## deposition of iridium on Ir(100) by thermal ALD cycles of Ir(CF3COCHCOCF3)(CO)₂/NH₃, doses: 10 Pa for 2 s then 100 Pa for 10 s, with 5 s purges, hfac: hexafluoroacetylacetonate
a mean-field microkinetic model on optB88-vdW//rev-vdW-DF2 (worse than guessing on published processes) results
remark: this model missed its lab check; the model has no sink for the precursor's carbon, so any that stays limits growth; near this end, the cycles swing, perhaps falsely, and their mean is taken
ALD window start temperature (temperature scan 50 to 400 °C): 350 °C

## thermal ALD of rhodium on Rh(100) with [RhCl(PF₃)₂]2 as the precursor and H₂ as the co-reactant, doses: 10 Pa for 2 s then 100 Pa for 10 s, with 5 s purges
a mean-field microkinetic model on rev-vdW-DF2 (worse than guessing on published processes) results
remark: this model missed its lab check
ALD window start temperature (temperature scan 50 to 400 °C): 50 °C
maximum ALD window temperature in a 50–400 °C scan: 325 °C

## thermal ALD of platinum on Pt(111) with Pt(CH₃)₂(CO)₂ as the precursor and 1,3-cyclohexadiene as the co-reactant, doses: 10 Pa for 2 s then 100 Pa for 10 s, with 5 s purges, chd: 1,3-cyclohexadiene
a mean-field microkinetic model on rev-vdW-DF2 (worse than guessing on published processes) results
remark: this model missed its lab check; the model has no sink for the precursor's carbon, so any that stays limits growth; rests on which adsorbates are assumed to crowd each other; the precursor may go on decomposing, so the real window may end far lower; the film may be impure
ALD window start temperature (temperature scan 50 to 400 °C): 75 °C

## thermal ALD of Co on Co(0001) from Co(acac)2, then N2O, doses: 10 Pa for 2 s then 100 Pa for 10 s, with 5 s purges, acac: acetylacetonate
a mean-field microkinetic model on rev-vdW-DF2 (worse than guessing on published processes) results
remark: this model missed its lab check; may miss an oxide, with no Hubbard U; the model has no sink for the precursor's carbon, so any that stays limits growth; saturation is unsure, as dense layers rebuild the surface; rests on which adsorbates are assumed to crowd each other; the precursor may go on decomposing, so the real window may end far lower; the film may be impure
ALD window start temperature (temperature scan 50 to 400 °C): 275 °C

## three-step thermal Ru ALD (Ru(acac)3 → O₂ → H₂) on Ru(101̄5), doses: 10 Pa for 2 s then 100 Pa for 10 s then 100 Pa for 10 s, with 5 s purges, acac: acetylacetonate
a mean-field microkinetic model on r²SCAN+rVV10//rev-vdW-DF2 (worse than guessing on published processes) results
remark: this model missed its lab check; every site acts as a step edge in the model; the precursor already loosens a ligand as it lands; the model has no sink for the precursor's carbon, so any that stays limits growth
ALD window start temperature (temperature scan 50 to 400 °C): 150 °C

## thermal atomic layer deposition of TiSi₂ from Ti(CH₃)Cl₃ followed by SiHCl₃ and then H₂ on the Si/Ti-terminated (131) surface of C54-TiSi₂ (indexed with a < b < c), doses: 10 Pa for 2 s then 100 Pa for 10 s then 100 Pa for 10 s, with 5 s purges
a mean-field microkinetic model on r²SCAN+rVV10//rev-vdW-DF2 (worse than guessing on published processes) results
remark: this model missed its lab check; growth from the precursor alone may be false; the model has no sink for the precursor's carbon, so any that stays limits growth; some by-products' volatility is assumed; saturation is unsure, as dense layers rebuild the surface; near this end, the outcome rests on a by-product's vapour pressure, which is very unsure
ALD window start temperature (temperature scan 50 to 400 °C): 275 °C